Simulation summary

magnesium cadmium zinc telluride MgCdZnTe₃ in P3m1, #156 by HSE06@PBE → calculated band gap 1.8 eV
magnesium cadmium zinc telluride MgCd₃ZnTe₅ in Cm, #8, -1% biaxial strain parallel to (001) by SevenNet-l3i5 (machine-learned potential) → volume 34 Å³ per atom
Ge₂PdPt₅Si in Amm2, #38 by DFT (r2SCAN) (remark: doubtful: it includes the strain energy of another functional's geometry) → formation energy -0.5 eV per atom
lead strontium hafnium oxide PbSrHf₂O₆ in Amm2, #38 by DFT (LDA) → lowest optical phonon at the zone centre (negative if imaginary) -37.34 cm⁻¹